First-principles data

| formula | space group | method | result |
|---|---|---|---|
| triclinic Ba2Ir7O18 | P-1, triclinic | r2SCAN | mean atoms-in-molecules (AIM) basin volume for Ba 22.1 Å^3; mean atoms-in-molecules (AIM) basin volume for Ir 11.8 Å^3; mean atoms-in-molecules (AIM) basin volume for O 11.2 Å^3 |
| trigonal FrSb(AsO4)2 | P-3, trigonal | r2SCAN | mean atoms-in-molecules (AIM) basin volume for Fr 42.9 Å^3; mean atoms-in-molecules (AIM) basin volume for Sb 8.7 Å^3; mean atoms-in-molecules (AIM) basin volume for As 8.0 Å^3; mean atoms-in-molecules (AIM) basin volume for O 16.5 Å^3 |
| cubic Y6Zn23P | Fm-3m, cubic | r2SCAN | mean atoms-in-molecules (AIM) basin volume for Y 15.6 Å^3; mean atoms-in-molecules (AIM) basin volume for Zn 16.8 Å^3; mean atoms-in-molecules (AIM) basin volume for P 26.5 Å^3 |
| trigonal Tl3MgHg2F9 | P-3m1, trigonal | r2SCAN | mean atoms-in-molecules (AIM) basin volume for Tl 27.6 Å^3; mean atoms-in-molecules (AIM) basin volume for Mg 4.4 Å^3; mean atoms-in-molecules (AIM) basin volume for Hg 16.9 Å^3; mean atoms-in-molecules (AIM) basin volume for F 14.1 Å^3 |
| La5YSn3 | P63/mcm | r2SCAN | mean atoms-in-molecules (AIM) basin volume for La 27.5 Å^3; mean atoms-in-molecules (AIM) basin volume for Y 23.1 Å^3; mean atoms-in-molecules (AIM) basin volume for Sn 42.3 Å^3 |
| SrCa2P2 | P-3m1 | r²SCAN+rVV10 | mean atoms-in-molecules (AIM) basin volume for Sr 20.8 Å^3; mean atoms-in-molecules (AIM) basin volume for Ca 15.5 Å^3; mean atoms-in-molecules (AIM) basin volume for P 44.9 Å^3 |
| Ba2In3Bi5 | Ibam | r²SCAN+rVV10 | mean atoms-in-molecules (AIM) basin volume for Ba 32.1 Å^3; mean atoms-in-molecules (AIM) basin volume for In 29.2 Å^3; mean atoms-in-molecules (AIM) basin volume for Bi 40.6 Å^3 |
| tetragonal Cr3Pd12Ag | P4/mmm, tetragonal | r2SCAN | mean atoms-in-molecules (AIM) basin volume for Cr 10.7 Å^3; mean atoms-in-molecules (AIM) basin volume for Pd 16.0 Å^3; mean atoms-in-molecules (AIM) basin volume for Ag 15.0 Å^3 |
| rhombohedral NaLi3FeH6 | R-3m, rhombohedral | r2SCAN | mean atoms-in-molecules (AIM) basin volume for Na 10.4 Å^3; mean atoms-in-molecules (AIM) basin volume for Li 3.5 Å^3; mean atoms-in-molecules (AIM) basin volume for Fe 11.9 Å^3; mean atoms-in-molecules (AIM) basin volume for H 11.6 Å^3 |
| monoclinic Y2Ta3Si4 | P21/c, monoclinic | r2SCAN | mean atoms-in-molecules (AIM) basin volume for Y 14.6 Å^3; mean atoms-in-molecules (AIM) basin volume for Ta 16.7 Å^3; mean atoms-in-molecules (AIM) basin volume for Si 20.2 Å^3 |
| tetragonal Cr4Mn5Al | P4/mmm, tetragonal | r2SCAN | mean atoms-in-molecules (AIM) basin volume for Cr 13.7 Å^3; mean atoms-in-molecules (AIM) basin volume for Mn 14.7 Å^3; mean atoms-in-molecules (AIM) basin volume for Al 13.5 Å^3 |
| hexagonal SrAuGa | P63/mmc, hexagonal | r2SCAN | mean atoms-in-molecules (AIM) basin volume for Sr 19.4 Å^3; mean atoms-in-molecules (AIM) basin volume for Au 33.2 Å^3; mean atoms-in-molecules (AIM) basin volume for Ga 23.1 Å^3 |
| orthorhombic Y2AgZn5 | Cmcm, orthorhombic | r2SCAN | mean atoms-in-molecules (AIM) basin volume for Y 16.7 Å^3; mean atoms-in-molecules (AIM) basin volume for Ag 27.7 Å^3; mean atoms-in-molecules (AIM) basin volume for Zn 18.1 Å^3 |
| Ti5Sn3N | P63/mcm | r2SCAN | mean atoms-in-molecules (AIM) basin volume for Ti 11.4 Å^3; mean atoms-in-molecules (AIM) basin volume for Sn 27.2 Å^3; mean atoms-in-molecules (AIM) basin volume for N 11.8 Å^3 |
| tetragonal PdCuZn2 | P4/mmm, tetragonal | r2SCAN | mean atoms-in-molecules (AIM) basin volume for Pd 16.8 Å^3; mean atoms-in-molecules (AIM) basin volume for Cu 12.5 Å^3; mean atoms-in-molecules (AIM) basin volume for Zn 11.9 Å^3 |
| Ca2Ir4Ge3Si | P-4m2 | r2SCAN | mean atoms-in-molecules (AIM) basin volume for Ca 12.9 Å^3; mean atoms-in-molecules (AIM) basin volume for Ir 23.5 Å^3; mean atoms-in-molecules (AIM) basin volume for Ge 15.0 Å^3; mean atoms-in-molecules (AIM) basin volume for Si 12.0 Å^3 |
| monoclinic Ba6BiP2Br3 | C2/m, monoclinic | r²SCAN+rVV10 | mean atoms-in-molecules (AIM) basin volume for Ba 30.6 Å^3; mean atoms-in-molecules (AIM) basin volume for Bi 57.6 Å^3; mean atoms-in-molecules (AIM) basin volume for P 45.1 Å^3; mean atoms-in-molecules (AIM) basin volume for Br 44.8 Å^3 |
| Hf6Fe5Co | Immm | r2SCAN | mean atoms-in-molecules (AIM) basin volume for Hf 13.9 Å^3; mean atoms-in-molecules (AIM) basin volume for Fe 17.1 Å^3; mean atoms-in-molecules (AIM) basin volume for Co 17.0 Å^3 |
| cubic MgCu4In | F-43m, cubic | r2SCAN | mean atoms-in-molecules (AIM) basin volume for Mg 5.9 Å^3; mean atoms-in-molecules (AIM) basin volume for Cu 14.8 Å^3; mean atoms-in-molecules (AIM) basin volume for In 20.3 Å^3 |
| monoclinic Sc2OSe2 | C2/m, monoclinic | r2SCAN | mean atoms-in-molecules (AIM) basin volume for Sc 10.2 Å^3; mean atoms-in-molecules (AIM) basin volume for O 15.5 Å^3; mean atoms-in-molecules (AIM) basin volume for Se 32.7 Å^3 |
| triclinic Cs4PaO5 | P-1, triclinic | r2SCAN | mean atoms-in-molecules (AIM) basin volume for Cs 34.5 Å^3; mean atoms-in-molecules (AIM) basin volume for Pa 16.0 Å^3; mean atoms-in-molecules (AIM) basin volume for O 17.1 Å^3 |
| Cd6Si6O17(OH)2 | P-1 | r2SCAN | mean atoms-in-molecules (AIM) basin volume for Cd 15.2 Å^3; mean atoms-in-molecules (AIM) basin volume for H 2.8 Å^3; mean atoms-in-molecules (AIM) basin volume for Si 2.8 Å^3; mean atoms-in-molecules (AIM) basin volume for O 16.2 Å^3 |
| tetragonal Ca2Rh5GeSi2 | P4/mbm, tetragonal | r2SCAN | mean atoms-in-molecules (AIM) basin volume for Ca 11.8 Å^3; mean atoms-in-molecules (AIM) basin volume for Rh 19.3 Å^3; mean atoms-in-molecules (AIM) basin volume for Ge 16.4 Å^3; mean atoms-in-molecules (AIM) basin volume for Si 10.8 Å^3 |
| Cs2FeCrS4 | Fddd | r²SCAN+rVV10 | mean atoms-in-molecules (AIM) basin volume for Cs 37.7 Å^3; mean atoms-in-molecules (AIM) basin volume for Fe 12.1 Å^3; mean atoms-in-molecules (AIM) basin volume for Cr 10.7 Å^3; mean atoms-in-molecules (AIM) basin volume for S 33.3 Å^3 |
| tetragonal Ba2FeInO6 | P4/mmm, tetragonal | r²SCAN+U | mean atoms-in-molecules (AIM) basin volume for Ba 21.5 Å^3; mean atoms-in-molecules (AIM) basin volume for Fe 7.1 Å^3; mean atoms-in-molecules (AIM) basin volume for In 10.7 Å^3; mean atoms-in-molecules (AIM) basin volume for O 12.8 Å^3 |
| orthorhombic V5Ga | Cmmm, orthorhombic | r2SCAN | mean atoms-in-molecules (AIM) basin volume for V 13.0 Å^3; mean atoms-in-molecules (AIM) basin volume for Ga 17.3 Å^3 |
| rhombohedral K3Er3ZrS8 | R-3m, rhombohedral | r²SCAN+rVV10 | mean atoms-in-molecules (AIM) basin volume for K 21.1 Å^3; mean atoms-in-molecules (AIM) basin volume for Er 14.7 Å^3; mean atoms-in-molecules (AIM) basin volume for Zr 12.6 Å^3; mean atoms-in-molecules (AIM) basin volume for S 32.4 Å^3 |
| hexagonal ScNb3Se6 | P63/mcm, hexagonal | r2SCAN | mean atoms-in-molecules (AIM) basin volume for Sc 10.8 Å^3; mean atoms-in-molecules (AIM) basin volume for Nb 14.7 Å^3; mean atoms-in-molecules (AIM) basin volume for Se 26.6 Å^3 |
| orthorhombic V6Ru5Pt | Immm, orthorhombic | r2SCAN | mean atoms-in-molecules (AIM) basin volume for V 9.5 Å^3; mean atoms-in-molecules (AIM) basin volume for Ru 17.5 Å^3; mean atoms-in-molecules (AIM) basin volume for Pt 19.3 Å^3 |
| Fe2Pd3Ag | P4/mmm | r2SCAN | mean atoms-in-molecules (AIM) basin volume for Fe 11.0 Å^3; mean atoms-in-molecules (AIM) basin volume for Pd 16.4 Å^3; mean atoms-in-molecules (AIM) basin volume for Ag 15.8 Å^3 |
| tetragonal PrIrP | I41md, tetragonal | r2SCAN | mean atoms-in-molecules (AIM) basin volume for Pr 18.9 Å^3; mean atoms-in-molecules (AIM) basin volume for Ir 22.9 Å^3; mean atoms-in-molecules (AIM) basin volume for P 18.8 Å^3 |
| monoclinic SrRh2Si9 | C2/c, monoclinic | r2SCAN | mean atoms-in-molecules (AIM) basin volume for Sr 19.0 Å^3; mean atoms-in-molecules (AIM) basin volume for Rh 19.1 Å^3; mean atoms-in-molecules (AIM) basin volume for Si 16.5 Å^3 |